Calculated properties

Task: estimate the PBE0-D3(BJ)/SMD//B3LYP-D4 result for the cleavage of the Si–Si bond in the Si cluster model Si(SiH3)F2-SiH3 by aqueous OH⁻ (with 3 extra explicit water molecules and 1 M etchant, via an associative route) (remark: this method missed its lab check).
Answer: reactant-complex free energy at 25 °C, referenced to the free reactants 37.3 kJ mol⁻¹, ΔG‡(TS1) relative to separated reactants (Si–O formation + 2 H transfers, 25 °C) 34.4 kJ mol⁻¹, ΔG of the first intermediate (adduct) vs. separated reactants at 25 °C -47.0 kJ mol⁻¹, G(TS2) − G(separated reactants) for the Si–Si bond-breaking step at 25 °C -5.8 kJ mol⁻¹, Gibbs free energy of the second intermediate (bond cleaved, new group on the central atom) relative to the separated reactants at 25 °C -17.3 kJ mol⁻¹ and G_rel of the 3rd TS (2 H transfers, T = 25 °C, separated reactants as reference) -10.9 kJ mol⁻¹

Q: What does ωB97M-V//PBE0-D3(BJ) give for the gas-phase reaction Si(NMe2)2(OH)2 → Si(NMe2)2(OH) + OH (remark: not checked against measurements)?
A: The reaction enthalpy for bond cleavage at 298 K is 568.0 kJ mol⁻¹, the Gibbs free energy change of the reaction at 298 K and 1 bar is 519 kJ mol⁻¹, the Gibbs free energy change of the reaction at 500 K and 1 bar is 484 kJ mol⁻¹ and the Gibbs free energy change of the reaction at 700 K and 1 bar is 450 kJ mol⁻¹.

Q: What does transition-state theory on ωB97M-V//PBE0-D3(BJ) give for the gas-phase reaction Bi(OiPr)3 + H2O → Bi(OH)(OiPr)2 + iPrOH (remark: not checked against measurements; the barrier from the reactants' complex may be much higher)?
A: The log10 of the pseudo-first-order rate constant in s⁻¹ at 100 Pa of co-reactant and 200 °C is 0.1, the log10 of the pseudo-first-order rate constant in s⁻¹ at 100 Pa of co-reactant and 300 °C is 0.5 and the log10 of the pseudo-first-order rate constant in s⁻¹ at 100 Pa of co-reactant and 400 °C is 0.8.

Task: estimate the transition-state theory on CCSD(T)//PBE0-D3(BJ) result for the gas-phase reaction InCl2(O2CH) → InHCl2 + CO2 (remark: not checked against measurements).
Answer: lg(k∞/s⁻¹) at T = 200 °C -4.8, lg(k∞/s⁻¹) at T = 300 °C -1.6 and lg(k∞/s⁻¹) at T = 400 °C 0.7